crystal & method & remark & energy at the lower step edge relative to the terrace [eV] \\
\hline
a single Ir adatom at a B step (with a triangular microfacet), with Ru in every second site of its edge, of Ir(111) & GGA-PBEsol & the added element's arrangement is assumed & -1.222 \\
a single Cu adatom at a close-packed step, with Ru in every second site of its edge, of Cu(100) & r²SCAN+rVV10 & the added element's arrangement is assumed & -0.506 \\
single Ru adatom at a square-microfacet (A-type) step on Ru(0001) with Ag occupying every third site along its edge & r²SCAN+rVV10 & the adatom is metastable, as it's lower once it enters or rearranges the surface; the slab's magnetism may be an artefact; the added element's arrangement is assumed & -1.070 \\
single Ir adatom at a close-packed step of W(110) & GGA-PBEsol & - & -0.256 \\